Computed values

We ran r2SCAN on glassy Ni-Si-B (34 at.% Si and 12 at.% B, balance Ni) (remark: a learned potential made the glass; this method failed its lab check) and found that its total thermal conductivity at 300 K is 4.52 W/m-K, its electronic contribution to the thermal conductivity at 300 K is 3.78 W/m-K and its lattice thermal conductivity at 300 K is 0.74 W/m-K. We ran r2SCAN on amorphous Ni48Zr27P25 (remark: a learned potential made the glass; this method failed its lab check) and found that its total thermal conductivity at 300 K is 3.70 W/m-K, its electronic contribution to the thermal conductivity at 300 K is 3.09 W/m-K and its lattice thermal conductivity at 300 K is 0.61 W/m-K. When amorphous W76Zn24 is calculated with r2SCAN (remark: a learned potential made the glass; some cells are partly ordered; this method failed its lab check), the total thermal conductivity at 300 K is 4.91 W/m-K, the electronic contribution to the thermal conductivity at 300 K is 4.33 W/m-K and the lattice thermal conductivity at 300 K is 0.58 W/m-K. When melt-quenched amorphous Zr-Si (22 at.% Si, balance Zr) is calculated with r2SCAN (remark: a learned potential made the glass; this method failed its lab check), the total thermal conductivity at 300 K is 4.66 W/m-K, the electronic contribution to the thermal conductivity at 300 K is 4.13 W/m-K and the lattice thermal conductivity at 300 K is 0.53 W/m-K. We ran r2SCAN on melt-quenched amorphous Ni-W-Zr (17 at.% W and 16 at.% Zr, balance Ni) (remark: a learned potential made the glass; some cells are partly ordered; this method failed its lab check) and found that its total thermal conductivity at 300 K is 5.43 W/m-K, its electronic contribution to the thermal conductivity at 300 K is 4.76 W/m-K and its lattice thermal conductivity at 300 K is 0.68 W/m-K. We ran r2SCAN on amorphous Ni66W34 (remark: a learned potential made the glass; some cells are partly ordered; this method failed its lab check) and found that its total thermal conductivity at 300 K is 6.15 W/m-K, its electronic contribution to the thermal conductivity at 300 K is 5.54 W/m-K and its lattice thermal conductivity at 300 K is 0.61 W/m-K. We ran r2SCAN on amorphous Ni41Cu24Al23P12 (remark: a learned potential made the glass; this method failed its lab check) and found that its total thermal conductivity at 300 K is 5.68 W/m-K, its electronic contribution to the thermal conductivity at 300 K is 4.98 W/m-K and its lattice thermal conductivity at 300 K is 0.70 W/m-K. We ran r2SCAN on melt-quenched amorphous Mg7Ga2Zn (remark: a learned potential made the glass; this method failed its lab check) and found that its total thermal conductivity at 300 K is 11.1 W/m-K, its electronic contribution to the thermal conductivity at 300 K is 10.6 W/m-K and its lattice thermal conductivity at 300 K is 0.50 W/m-K. When melt-quenched amorphous Ni-Ta-Si-Al (20 at.% Ta, 15 at.% Si and 10 at.% Al, balance Ni) is calculated with r2SCAN (remark: a learned potential made the glass; this method failed its lab check), the total thermal conductivity at 300 K is 4.37 W/m-K, the electronic contribution to the thermal conductivity at 300 K is 3.80 W/m-K and the lattice thermal conductivity at 300 K is 0.57 W/m-K. We ran r2SCAN on melt-quenched amorphous W-Zr (32 at.% Zr, balance W) (remark: a learned potential made the glass; this method failed its lab check) and found that its total thermal conductivity at 300 K is 5.37 W/m-K, its electronic contribution to the thermal conductivity at 300 K is 4.83 W/m-K and its lattice thermal conductivity at 300 K is 0.54 W/m-K. When amorphous Ir39Ti33Zr28 is calculated with r2SCAN (remark: a learned potential made the glass; this method failed its lab check), the total thermal conductivity at 300 K is 4.29 W/m-K, the electronic contribution to the thermal conductivity at 300 K is 3.82 W/m-K and the lattice thermal conductivity at 300 K is 0.47 W/m-K. We ran r2SCAN on melt-quenched amorphous Ni-Si (33 at.% Si, balance Ni) (remark: a learned potential made the glass; this method failed its lab check) and found that its total thermal conductivity at 300 K is 6.19 W/m-K, its electronic contribution to the thermal conductivity at 300 K is 5.38 W/m-K and its lattice thermal conductivity at 300 K is 0.81 W/m-K. When melt-quenched amorphous TaY is calculated with r2SCAN (remark: a learned potential made the glass; this method failed its lab check), the total thermal conductivity at 300 K is 4.20 W/m-K, the electronic contribution to the thermal conductivity at 300 K is 3.80 W/m-K and the lattice thermal conductivity at 300 K is 0.40 W/m-K. We ran r2SCAN on glassy W-N (38 at.% N, balance W) (remark: a learned potential made the glass; this method failed its lab check) and found that its total thermal conductivity at 300 K is 3.67 W/m-K, its electronic contribution to the thermal conductivity at 300 K is 3.12 W/m-K and its lattice thermal conductivity at 300 K is 0.55 W/m-K. We ran r2SCAN on amorphous W64Y36 (remark: a learned potential made the glass; the alloy has partly unmixed; this method failed its lab check) and found that its total thermal conductivity at 300 K is 4.46 W/m-K, its electronic contribution to the thermal conductivity at 300 K is 4.03 W/m-K and its lattice thermal conductivity at 300 K is 0.43 W/m-K. We ran r2SCAN on amorphous W45Al25Hf15Si15 (remark: a learned potential made the glass; some cells are partly ordered; this method failed its lab check) and found that its total thermal conductivity at 300 K is 3.99 W/m-K, its electronic contribution to the thermal conductivity at 300 K is 3.59 W/m-K and its lattice thermal conductivity at 300 K is 0.40 W/m-K.